First-principles data

According to PET-OMat-S (machine-learned potential), intermetallic HfTaV4 [F-43m] (remark: without LO-TO splitting) has a highest zone-center phonon of 308 cm⁻¹.
At the HSE06+BSE level, MgAl2B2O7 [R32] shows a binding energy of the lowest direct exciton of 1.146 eV, an energy of the lowest bright exciton of 5.388 eV and a refractive index at 589 nm with excitons of 1.649.
At the DFT (r2SCAN) level, TiNiIrSn [I-4m2] shows a volume of 15.1 Å³ per atom.
At the DFT-PBEsol level, ZnPt2In [Pmm2] shows a lowest optical phonon at the zone centre (negative if imaginary) of 46.66 cm⁻¹.
At the r2SCAN+D3(BJ) level, intermetallic HfAu3 [R-3m] shows a density of states within about 0.4 eV of the Fermi level of 0.888 states/eV per atom.
According to MS2, Ba2Cu2STeSe [Cm] (remark: doubtful: it includes the strain energy of another functional's geometry) has an energy of mixing from Ba2Cu2SSe2 and Ba2Cu2STe2 in the C2/m structure of 6.560 meV/atom.
At the DFT-PBEsol level, ScHf3O2S2 [P3m1] shows a volume of 13.8 Å³ per atom.
At the hybrid DFT (HSE06) level, Sr2MgMoO6 [P-1] shows a formation energy of -2.72 eV per atom.
At the hybrid DFT (HSE06) level, intermetallic SrAu3Ag2 [P6/mmm] shows a calculated band gap of 0.00 eV.
At the DFT (r2SCAN) level, In4HgSeTe2 [P2/m] shows a density of states within about 0.2 eV of the Fermi level of 0.374 states/eV per atom.
At the hybrid DFT (HSE06) level, the calcium silver arsenide Ca2AgAs [Fm-3m] (remark: doubtful: it includes the strain energy of another functional's geometry) shows a formation energy of -0.76 eV per atom.
At the optB86b-vdW level, intermetallic WNi4Cu [F-43m] shows a formation energy of 0.06 eV per atom.
At the DFT-PBEsol level, ordered Mg0.6Zn0.4S0.6Se0.4 [R3m] shows a static dielectric constant of 8.0.
According to DFT (LDA), CdSn2O5 [Cmcm] (remark: doubtful) has a hole mass (harmonic mean over directions) of 1.234 m_e.
According to r2SCAN+D3(BJ), ordered Sr0.8Ca0.2O [I4/m] has a volume of 16.3 Å³ per atom.
According to hybrid DFT (HSE06), AgCuZnGeTe4 [I-4] (+1.5% equibiaxial strain in (001)) has a volume of 29.5 Å³ per atom.
At the DFT (LDA) level, intermetallic TiNb2Al9 [Fmmm] (under 10 GPa pressure) shows a density of states within about 0.4 eV of the Fermi level of 0.266 states/eV per atom.
At the SevenNet-l3i5 (machine-learned potential) level, NiTaP2 [P63/mmc] (remark: without LO-TO splitting) shows a highest zone-center phonon of 386 cm⁻¹.
According to DFT (LDA), intermetallic CaCuAl [I4/mmm] has a density of states within about 0.2 eV of the Fermi level of 0.371 states/eV per atom and an energy relative to the P-62m structure of 19.32 meV/atom.
At the DFT-PBEsol level, Al5C3N [P63mc] (-1% [11-20] uniaxial strain) shows a calculated smallest direct gap of 1.453 eV.
According to SCAN, the sodium calcium lanthanum chloride NaCaLaCl6 [P3] (remark: doubtful: it includes the strain energy of another functional's geometry) has a formation energy of -2.64 eV per atom.
According to DFT-PBEsol, intermetallic RbKAuBi [P21/m] has an elastic Debye temperature of 108.5 K.
At the DFT (r2SCAN) level, BeZn2STe2 [P63mc] (+1.5% biaxial strain in the (11-20) plane) shows an energy relative to the unstrained cell of 4.089 meV/atom and a mean in-plane stress, positive in tension of 1.829 GPa.
At the r2SCAN+SOC level, the titanium tungsten carbide TiWC [P31m] shows a volume of 12.5 Å³ per atom.
At the DFT (r2SCAN) level, the tantalum niobium vanadium carbide Ta2Nb3VC3 [P3m1] shows a calculated band gap of 0.00 eV.
At the hybrid DFT (HSE06) level, the barium bismuth sulfide BaBi2S4 [R-3m] shows a calculated smallest direct gap of 1.671 eV.
According to HSE06+D3(BJ), the lutetium gallium telluride LuGaTe3 [Cmc21] (remark: without LO-TO splitting) has a highest zone-center phonon of 235 cm⁻¹.
At the DFT (LDA) level, the rubidium sodium phosphide RbNa2P [Fm-3m] shows a hole mass (harmonic mean over directions) of 0.229 m_e.
According to r2SCANh, Sr3Sc2O5Te [P4/mmm] has a calculated smallest direct gap of 3.452 eV and a median energy of the optical transitions of 7.428 eV.
At the optPBE-vdW level, intermetallic Ca2Pd2Ag [C2/m] shows a density of states within about 0.4 eV of the Fermi level of 0.342 states/eV per atom.
At the PET-OMAD-S (machine-learned potential) level, the barium calcium silicide BaCa2Si6 [R-3] shows a volume of 22.2 Å³ per atom.
According to DFT (r2SCAN), the francium yttrium selenide FrYSe2 [R-3m] (+0.8% [11-20] uniaxial strain) has an energy relative to the unstrained cell of 0.369 meV/atom and a uniaxial stress, positive in tension of 0.426 GPa.